DFT results

At the TASK on r2SCAN geometries level, the F-43m phase of GaAs with Y-for-Ga substitution at 6.25% of the Ga positions (doping level 1.4×10²¹ cm⁻³) (neutral dopants in a periodic supercell, undoped r2SCAN lattice parameters, without SOC) (remark: the same calculation in HSE06 missed its lab check) shows a calculated change in the band gap on doping (between the host-like band edges) of 0.215 eV.

At the TASK on r2SCAN geometries level, the F-43m phase of BP with Si-for-P substitution at 3.12% of the P positions (doping level 1.3×10²¹ cm⁻³) (neutral dopants in a periodic supercell, undoped r2SCAN lattice parameters, without SOC) (remark: the same calculation in HSE06 missed its lab check) shows a calculated change in the band gap on doping (between the host-like band edges) of -0.091 eV.

According to HSE06 on r2SCAN geometries, Si$_3$Ge (P-4m2) doped with tin to 3.8×10²⁰ cm⁻³ (1.04% of the silicon sites) (ordered alloy, periodic neutral dopants, site beside 2 Si and 2 Ge, undoped r2SCAN lattice, site symmetry mm2, no SOC) (remark: this method missed its lab check; another form is close in energy, and other methods may prefer it) has a calculated change in the band gap on doping (between the host-like band edges) of -0.022 eV.

At the TASK on r2SCAN geometries level, diamond (Fd-3m) with Bi on 0.781% of the C sites (1.4×10²¹ cm⁻³) (periodic array of neutral dopants, at the undoped r2SCAN lattice, no spin-orbit coupling) (remark: not checked against measurements; its carriers are neither clearly free nor bound) shows a calculated change in the band gap on doping (between the host-like band edges) of -0.289 eV.

According to LAK on r2SCAN geometries, InAlP2 (P-4m2) with Cd on 12.5% of the In sites (1.4×10²¹ cm⁻³) (ordered alloy, periodic array of neutral dopants, at the undoped r2SCAN lattice, no spin-orbit coupling) (remark: the same calculation in HSE06 missed its lab check) has a calculated change in the band gap on doping (between the host-like band edges) of -0.052 eV.

At the r²SCAN level, CdTe (F-43m) with Na on 1.56% of the Cd sites (2.3×10²⁰ cm⁻³) (periodic array of neutral dopants, at the undoped r2SCAN+rVV10 lattice, no spin-orbit coupling) (remark: the same calculation in HSE06 missed its lab check) shows a calculated change in the band gap on doping (between the host-like band edges) of 0.016 eV.

According to TASK on r2SCAN geometries, Ca-doped InAs (F-43m, 5.6×10²⁰ cm⁻³, 3.12% of In sites substituted) (periodic doping, neutral charge state, lattice vectors held at pristine r2SCAN+rVV10 values, SOC off) (remark: the same calculation in HSE06 missed its lab check) has a calculated change in the band gap on doping (between the host-like band edges) of 0.110 eV.

At the TASK on r2SCAN geometries level, the F-43m phase of ZnSe with P-for-Se substitution at 6.25% of the Se positions (doping level 1.4×10²¹ cm⁻³) (neutral dopants in a periodic supercell, undoped r2SCAN lattice parameters, without SOC) (remark: the same calculation in HSE06 missed its lab check) shows a calculated change in the band gap on doping (between the host-like band edges) of -0.055 eV.

According to TASK on r2SCAN geometries, GaAlAs$_2$ (P-4m2) doped with beryllium to 3.4×10²⁰ cm⁻³ (3.12% of the gallium sites) (ordered-alloy model without spin-orbit coupling, periodic arrangement of neutral dopant atoms, undoped bulk r2SCAN cell dimensions) (remark: the same calculation in HSE06 missed its lab check) has a calculated change in the band gap on doping (between the host-like band edges) of 0.005 eV.

At the LAK on r2SCAN+rVV10 geometries level, 2H-MoTe2 (P63/mmc) with Hf on 4.17% of the Mo sites (5.4×10²⁰ cm⁻³) (bulk layered crystal, periodic array of neutral dopants, at the undoped r2SCAN+rVV10 lattice, site symmetry mm2, no spin-orbit coupling) (remark: not checked against measurements; another form is close in energy, and other methods may prefer it; other states lie between the host-like edges) shows a calculated change in the band gap on doping (between the host-like band edges) of -0.050 eV.

At the LAK on r2SCAN geometries level, N-doped SiGe (F-43m, 2.2×10²⁰ cm⁻³, 0.926% of Ge sites substituted) (ordered alloy, neutral dopants in a periodic supercell, undoped r2SCAN lattice parameters, 3m site symmetry, without SOC) (remark: not checked against measurements; other states lie between the host-like edges) shows a calculated change in the band gap on doping (between the host-like band edges) of -0.004 eV.

At the r²SCAN level, cubic In$_2$O$_3$ (space group Ia-3) in which P replaces 3.12% of the In atoms (9.5×10²⁰ cm⁻³) (neutral impurity under periodic boundary conditions, site surrounded by 6 O, site-symmetry group 2, cell held at the undoped r2SCAN lattice, without spin-orbit coupling) (remark: the same calculation in HSE06 missed its lab check) shows a calculated change in the band gap on doping (between the host-like band edges) of -0.070 eV.

According to r²SCAN, InAlP$_2$, P-4m2 phase, with 6.25% of P replaced by Se (1.4 × 10^21 cm^-3) (ordered-alloy model without spin-orbit coupling, periodic arrangement of neutral dopant atoms, undoped bulk r2SCAN cell dimensions) (remark: the same calculation in HSE06 missed its lab check) has a calculated change in the band gap on doping (between the host-like band edges) of 0.019 eV.

At the r²SCAN level, O-doped AlSb (F-43m, 2.7×10²⁰ cm⁻³, 1.56% of Sb sites substituted) (neutral-dopant supercell, cell held at the pristine r2SCAN+rVV10 lattice, point symmetry 3m at the site, spin-orbit coupling omitted) (remark: not checked against measurements; other states lie between the host-like edges) shows a calculated change in the band gap on doping (between the host-like band edges) of 0.018 eV.

At the LAK on r2SCAN geometries level, Zn-doped AlSb (F-43m, 2.7×10²⁰ cm⁻³, 1.56% of Al sites substituted) (periodic doping, neutral charge state, lattice vectors held at pristine r2SCAN+rVV10 values, SOC off) (remark: the same calculation in HSE06 missed its lab check) shows a calculated change in the band gap on doping (between the host-like band edges) of -0.037 eV.

According to HSE06 on r2SCAN geometries, Ge:V (Fd-3m, [V] = 6.8×10²⁰ cm⁻³, 1.56% of Ge sites) (periodically doped with neutral impurities, r2SCAN cell parameters from before doping, excluding SOC, CB edge read at the L point) (remark: this method missed its lab check; the band edge that is followed isn't the host's outermost in this method) has a calculated change in the band gap on doping (between the host-like band edges) of 0.142 eV.